Computed values

| Compound | System | Theory | Cu 2p3/2 binding energy (referenced to the Fermi level, calibrated to one measured line) [eV] | Cu 2p3/2 relative binding energy (substrate line set to zero) [eV] |
|---|---|---|---|---|
| clean (110) surface of copper | surface Cu atom (bonded to 7 Cu; level with the surface's top heavy atom; one of 12 alike) | PBEsol ΔSCF on r2SCAN+rVV10 geometries | 932.36 | -0.45 |